formula, space group, system, method, remark, result
TaMoS4, Cmm2, -, r²SCAN+rVV10, -, Vzz at the Ta nucleus -16.8 ×10²¹ V/m²; EFG asymmetry parameter η at the Ta site 0.00; magnitude of the Ta quadrupole coupling constant 1287 MHz; highest Ta NQR frequency 276 MHz; Vzz at the Mo nucleus -6.48 ×10²¹ V/m²; EFG asymmetry parameter η at the Mo site 0.04
YInMo2O8, P-3m1, -, r²SCAN+U, -, mean net atomic charge of Y from Bader analysis 2.34 e; mean net atomic charge of In from Bader analysis 0.93 e; mean net atomic charge of Mo from Bader analysis 2.77 e; mean net atomic charge of O from Bader analysis -1.10 e
Ti2Cu3Ga3, Pmmm, -, r2SCAN, -, mean net atomic charge of Ti from Bader analysis 1.30 e; mean net atomic charge of Cu from Bader analysis -0.44 e; mean net atomic charge of Ga from Bader analysis -0.42 e
RbCON4H, P-1, -, r2SCAN, -, formation enthalpy -0.41 eV/atom
CsBiGeO4, P21/m, -, r2SCAN, -, magnitude of the Bi quadrupole coupling constant 420 MHz; highest Bi NQR frequency 70.0 MHz; Vzz at the Ge nucleus -7.13 ×10²¹ V/m²; EFG asymmetry parameter η at the Ge site 0.09; magnitude of the Ge quadrupole coupling constant 33.8 MHz; highest Ge NQR frequency 5.63 MHz
GdYSe2F2, P4mm, -, r2SCAN, -, net magnetization 0.00 Bohr magnetons per atom
Co3Ru, I4/mmm, 99Ru Mössbauer spectrum, r2SCAN, -, Ru Mössbauer isomer shift with respect to ruthenium metal -0.13 mm/s; eQV_zz(Ru) -0.07 mm/s; Vzz at the Ru nucleus -0.85 ×10²¹ V/m²; EFG asymmetry parameter η at the Ru site 0.00
calcium aluminum silicon nitride, P21, -, r2SCAN, -, Vzz at the Ca nucleus 1.27 ×10²¹ V/m²; EFG asymmetry parameter η at the Ca site 0.96; magnitude of the Ca quadrupole coupling constant 1.25 MHz; highest Ca NQR frequency 0.241 MHz; Vzz at the Al nucleus -0.98 ×10²¹ V/m²; EFG asymmetry parameter η at the Al site 0.97
C17H11NO, P-1, -, HSE06, -, calculated Eg (direct) 2.87 eV; calculated band gap in the presence of spin-orbit coupling 2.87 eV
Y2RuPtC, P4/mmm, -, r2SCAN, -, closest Ru–C contact distance 1.91 Å; closest Y–C contact distance 2.46 Å; closest Y–Pt contact distance 3.12 Å
Rb4Sc3PuTe8, R-3m, -, r²SCAN+rVV10 shifted to the HSE06 gap, -, "long-wavelength index of refraction 2.57; high-frequency dielectric constant 6.60; refractive index at 589 nm 3.03; Δn (long-wavelength limit) 0.256; Δn at 589 nm 0.633; E_onset (direct absorption, α = 1/μm) 1.99 eV"
AuSn, Fddd, -, r2SCAN, -, colour parameter L* 92; a* 0.00; b* 1; chroma in the CIE L*a*b* colour space 1
Fr3Au4, Cmcm, -, r2SCAN, -, minimum Au–Au interatomic distance 2.73 Å; closest Fr–Au contact distance 3.41 Å
NiPd2Sb6, P-31m, -, r2SCAN, -, Ni 3d contribution to N(EF) in states per eV per Ni atom 0.42; Pd 4d contribution to N(EF) in states per eV per Pd atom 0.19; Sb 5s contribution to N(EF) in states per eV per Sb atom 0.055; Sb 5p contribution to N(EF) in states per eV per Sb atom 0.34
KH5, Imm2, -, r2SCAN, -, formation enthalpy -0.05 eV/atom
Ti3Nb2Ge4, Pnma, -, r2SCAN, -, electronic density of states at the Fermi level N(EF) 0.28 per eV per atom
W2Ru3Ga, P4/mmm, -, r2SCAN, -, "number of electrons in occupied 4p states per Ga atom 2.2; gallium 4p band centre (filled states only, Fermi level at zero) -4.18 eV"
Rb3Ce2HfSe6, C2/m, -, r²SCAN+rVV10, -, "number of electrons in occupied 4p states per Rb atom 6.0; rubidium 4p band centre (filled states only, Fermi level at zero) -12.84 eV; number of electrons in occupied 5d states per Ce atom 1.8; number of electrons in occupied 4f states per Ce atom 1.3; cerium 4f band centre (filled states only, Fermi level at zero) -0.92 eV; number of electrons in occupied 5d states per Hf atom 2.6"
CH5N5O, Fdd2, -, r²SCAN+rVV10, -, closest H–N contact distance 1.03 Å; closest C–O contact distance 1.26 Å; minimum N–N interatomic distance 1.29 Å
Ta3B2S, P63/mmc, -, r2SCAN, -, Im ε_inter at ħω = 3 eV 13; Im ε_inter at ħω = 5 eV 11
LaPmBr5, P21/m, -, HSE06, 4f moments left out, magnitude of the largest Pm magnetic moment within atomic spheres 0.19 Bohr magnetons; magnitude of the largest La magnetic moment within atomic spheres 0.14 Bohr magnetons
SrAl2Sb2O7, R32, -, r2SCAN, -, average electron effective mass 0.88 m_e
NdZn3, Pnma, -, r2SCAN, "metallic, and in good metals electrons carry most of the heat", electronic thermal conductivity from the Wiedemann–Franz law at room temperature 9.7 W/(m·K); Pugh's ductility index (B/G) 2.02; longitudinal sound velocity 3.98 km/s; shear sound velocity 2.17 km/s; average speed of sound 2.42 km/s; Debye characteristic temperature 269 K; κ_min 0.64 W/(m·K)
Hf3Fe4P4, Immm, -, r2SCAN, -, single-crystal elastic constant C44 79.5 GPa; single-crystal elastic constant C55 105 GPa; single-crystal elastic constant C66 113 GPa